With DFT-r2SCAN, we obtain for Ir1 Pt3 Si2 (Pmn2<sub>1</sub>) a bulk modulus of 245 GPa. With r2SCAN+rVV10, we obtain for Fe1 Ru3 Te4 Zr4 (Pm) a bulk modulus of 157 GPa. Calculations on B1 Ba2 I1 O3 (P-3m1) with r2SCAN+rVV10 yield a bulk modulus of 41 GPa. Calculations on Ca3 Ge3 Lu2 O12 (Ia-3d) with DFT-r2SCAN yield a bulk modulus of 122 GPa. With DFT-r2SCAN, we obtain for Ti3Al7Si2 (Immm) a bulk modulus of 122 GPa. With DFT-r2SCAN, we obtain for Ca1 Pd3 S4 (Pm-3n) a bulk modulus of 106 GPa. With DFT-r2SCAN, we obtain for As4 Cs4 Ni1 Pt1 (C2/m) a bulk modulus of 20 GPa. Calculations on Co16 O32 Rh1 Sr7 (Pm) with r2SCAN+U yield a bulk modulus of 165 GPa.